Computed values

zinc-blende SiC, boron–boron defect pair (B_Si–B_C), 3C polytype, charge -1, C3v symmetry, atom: the defect's B nearest to Si, with 3 Si and 1 B as neighbours; r2SCAN; on-site force constant (stiffest axis, with all other atoms held) 24.3 eV/Å²; on-site force constant (middle axis, with all other atoms held) 24.3 eV/Å²; on-site force constant (softest axis, with all other atoms held) 11.8 eV/Å²
ferroelectric orthorhombic HfO₂, hydrogen–carbon defect pair (Hᵢ–C_O), charge +3, at a 3-fold site of O, C1 symmetry, atom: the defect's H, with 1 C and 2 Hf as neighbours; r2SCAN; on-site force constant (stiffest axis, with all other atoms held) 31.7 eV/Å²; on-site force constant (middle axis, with all other atoms held) 6.52 eV/Å²; on-site force constant (softest axis, with all other atoms held) 4.26 eV/Å²; harmonic zero-point energy with H less that with D 94 meV